Calculated properties

[r2SCAN+rVV10] hydroxylated (101) face of α-cristobalite SiO2 with 4.9 OH nm⁻² present as single silanols, band of the antisymmetric C-H stretch of CH3 bonded to C (4 modes per cell) at the reacting site after the step O-H* + SiMe3(NEt2) → O-SiMe2(NEt2)* + CH4, 1.6 nm² supercell (remark: such values missed their lab check in r2SCAN+rVV10; the product may have lower forms): harmonic wavenumber of the band's lowest mode = 3095 cm-1, harmonic wavenumber of the band's highest mode = 3110 cm-1